{"formula": "m-zirconium(IV) oxide", "case": "Hf atom occupying a Zr lattice site paired with an Y atom occupying a Zr lattice site (Hf_Zr–Y_Zr), charge +1, spin 1, about C1 symmetry, nucleus: Zr with 7 O at 2.09 to 2.18 Å, 2.18 Å from the atom with the most spin", "xc": "DD-PBE0 on HSE06 geometries", "Voronoi atomic spin population ρ [electrons]": -0.033}